DFT results

Crystal & Symmetry & Case & Theory & Remark & Result \\
\hline
rhombohedral lanthanum aluminate & - & Va$_{\mathrm{O}}$, most favourable atomic arrangement for each defect charge & HSE06 & rough, as the host's stress is far from linear; the supercell may bias an open shell's anisotropy; it may have changed its form; not checked against measurements & transition level above the valence band top at -2% biaxial strain in the (001) plane (+1/0) 3.869 eV \\
4H-silicon carbide & P6$_{3}$mc & nearest-neighbor F$_{\mathrm{C}}$–As$_{\mathrm{Si}}$ pair, most favourable atomic arrangement for each defect charge & HSE06 & it may have changed its form; not checked against measurements & transition level above the valence band top at -2% biaxial strain in the (001) plane (+1/0) 1.992 eV; transition level above the valence band top at +2% biaxial strain in the (001) plane (+1/0) 2.216 eV \\
ferroelectric orthorhombic hafnium oxide & - & C$_{\mathrm{O}}$, most favourable atomic arrangement for each defect charge & HSE06 & the supercell may bias an open shell's anisotropy; it may have changed its form; not checked against measurements & transition level above the valence band top at -2% biaxial strain in the (001) plane (-1/-2) 3.130 eV \\
wurtzite GaN & P63mc & Pd on Ga's site, in its lowest form at each charge & HSE06 & a doubtful electronic state; it may have changed its form; not checked against measurements & transition level above the valence band top at -2% biaxial strain in the (001) plane (0/-1) 1.948 eV \\